Calculated properties

r2SCAN+rVV10//rev-vdW-DF2 predicts that the reaction Ir(MeCp)(cod)* → Ir(MeCp)* + cod* on Ir(211) (cod: 1,5-cyclooctadiene) (remark: the same calculation in rev-vdW-DF2 missed its lab check; an adsorbate's ring lies on the surface, and has nearly left its metal; DFT didn't follow the whole path; an earlier saddle may be higher) has an activation energy (E$_{a}$) relative to the adsorbed reactant state of 0.72 eV. RPBE//rev-vdW-DF2 gives the reaction Rh(cyclo[CH2CH2CHCHCH2CHCHCH])(Cp)* → Rh(Cp)* + cyclo[CH2CH2CHCHCH2CHCHCH]* on Rh(211) (remark: an adsorbate's ring lies on the surface, and has nearly left its metal) an activation energy (E$_{a}$) relative to the adsorbed reactant state of 0.16 eV. RPBE//rev-vdW-DF2 gives the reaction Ru(CH2CHCHCH2)(PhEt)* → Ru(cyclo[C(CHCH3)CHCHCHCHCH])(CH2CHCHCH2)* + H* on Ru(0001) (PhEt: ethylbenzene) (remark: a bond is so stretched that an adsorbate may be little more than its pieces; the barrier may be far too high, as the path may not begin at the reactant's lowest pose) an activation energy (E$_{a}$) relative to the adsorbed reactant state of 0.89 eV.